Simulation summary

crystal  space group  theory  DOS-weighted average of E − E_F over occupied Bi 6p states [eV]
Y4C2Bi  Cmcm, No. 63  r²SCAN  -2.71